Simulation summary

At the v2-sregTM level, the Cl_O defect in Y2BiO2 [#139] (1 of 10 replaced) shows an electronic DOS in a window of about ±0.4 eV centered on the Fermi energy of 0.119 states/eV per atom.
According to PET-OMat-S (machine-learned potential), the Cd_Mg defect (next to 12 Mg) in Mg7Sb [#225] (1 of 28 replaced) has a substitution energy E_sub of -0.4 eV.
According to HSE06, the Ti_Mo defect in powellite (CaMoO4) (1 of 8 replaced) has a total spin magnetic moment of the cell of 2 Bohr magnetons.
At the GGA-PBEsol level, the neutral V_O defect (site 3 of 4) in CdZn6O7 [#44] (28-atom simulation cell, with respect to the elemental phases) shows an E_f of 3.3 eV.
According to SOGGA, the (110) surface of Ta4GaB [#124] (film 8.5 angstroms in thickness) has a calculated bandgap of 0.0 eV.
At the r²SCAN level, the Mg_Nb defect in CrB-type NbB (1 of 14 replaced) shows an electronic DOS in a window of about ±0.4 eV centered on the Fermi energy of 0.253 states/eV per atom.
According to TPSS, SiWO5 [C2/c] has a calculated maximum gap around the Fermi energy of 2.637 eV and a calculated E_gap (HOMO-LUMO) of 2.637 eV.
At the OFR2 level, W6Ag [#12] shows an electronic DOS in a window of about ±0.2 eV centered on the Fermi energy of 0.531 states/eV per atom.
At the r²SCAN level, CaMgSe2 [#38] shows an average volume per atom of 28 A^3/atom.
At the HSE06 level, the (100) surface of CaAu4Cd2 [#139] (film 3.5 angstroms in thickness) (remark: doubtful) shows an electronic DOS in a window of about ±0.2 eV centered on the Fermi energy of 0.414 states/eV per atom.
According to HSE06, the Fe_Ga defect in InGaZnO4 [#160] (1 of 7 replaced) has a substitution energy E_sub of 0.6 eV.
At the PBEsol+DMFT level, HfTiN [#12] shows a maximum PM-phase persistent d-shell moment of 0.111 Bohr magnetons, a max. d-shell μ_inst of 1.510 Bohr magnetons and a m*/m_band of 1.099.
At the WC level, the (010) surface of TlF [#59] (film 13.3 angstroms in thickness) shows a calculated minimum direct band gap of 3.650 eV.
According to TASK, the (11-20) surface of UHg2 [#191] (film 12.7 angstroms in thickness) has an electronic DOS in a window of about ±0.2 eV centered on the Fermi energy of 0.798 states/eV per atom, a spin polarization ratio near the Fermi energy of 45.25 % and a largest on-site spin moment of 3.547 Bohr magnetons.
According to HSE06, ordered Ta0.5Nb0.5W2 [#2] has a formation enthalpy of -0.1 eV per atom.
At the GGA-PBEsol level, the (10-10) surface of Sc3IrO [#167] (film 7.0 angstroms in thickness) shows a vacuum work function of 3.2 eV.
According to r²SCAN, the (010) surface of MgCd2SSe2 [#36] (film 7.3 angstroms in thickness) has an EA of 3.9 eV.
According to HSE06, a neutral H interstitial in MgZrGe2O7 [C2] (33-atom cell, from the pure elements) has an E_f of 2.6 eV.
At the PET-OMAD-S (machine-learned potential) level, a neutral N vacancy (site 1 of 3) in HfTa5N6 [P-3m1] (48-atom cell, from the pure elements) shows an E_f of 3.0 eV.
According to r2SCAN+D3(BJ)-ATM, Se substituting for S in 1T-NbS2 [P-3m1] (12.5% Se) has an electronic DOS in a window of about ±0.4 eV centered on the Fermi energy of 0.521 states/eV per atom.
According to PET-OMat-S (machine-learned potential), the Sb_Si defect in τ4-FeAl3Si2 [#60] (1 of 8 replaced) has a substitution energy E_sub of 0.9 eV.
At the SOGGA level, V2WTa2C5 [R3m] shows an electronic DOS in a window of about ±0.4 eV centered on the Fermi energy of 0.469 states/eV per atom.
At the MS1 level, ScMn2Al4 [#139] shows a net spin moment of 0.5 μB per atom.
According to GFN1-xTB (tight binding), the In_Ge defect (site 1 of 4) in Ge3C2 [#119] (doped with 8.33% indium) has an electronic DOS in a window of about ±0.4 eV centered on the Fermi energy of 0.100 states/eV per atom.
According to r²SCAN, the neutral V_F defect (site 2 of 3) in MoF5 [#15] (36-atom host supercell) has a total spin magnetic moment of the cell of 7 Bohr magnetons and a largest on-site spin moment of 1.054 Bohr magnetons.
According to rVV10, the neutral V_Br defect in Li2PdBr6 [#162] (27-atom simulation cell, with respect to the elemental phases) has an E_f of 1.3 eV.
At the mBEEF level, NaErCl4 [P2/c] shows a calculated bandgap of 1.7 eV.
According to PBEsol+U, the Cl_O defect (next to 1 Cu and 2 Mo) in CuMoO4-III [#2] (doped with 12.5% chlorine) (remark: not the ground state) has a total spin magnetic moment of the cell of 1 Bohr magnetons and a largest on-site spin moment of 0.630 Bohr magnetons.
According to rev-vdW-DF2, Pd6ZnSi [#139] has an electronic DOS in a window of about ±0.2 eV centered on the Fermi energy of 0.460 states/eV per atom.
At the vdW-DF3-opt2 level, Pb substituting for Al in BaPd2Al [R-3m] (1 in 8) (remark: doubtful: it includes the strain energy of another functional's geometry) shows a substitution energy E_sub of 1.1 eV.
At the PET-OMat-S (machine-learned potential) level, ordered Mg0.2Cd0.8S [#82] shows an incompressibility of 54 GPa.
According to r²SCAN, a neutral Sb vacancy (site 1 of 4) in In2AlPSb2 [Cm] (36-atom cell, from the pure elements) has an E_f of 2.4 eV.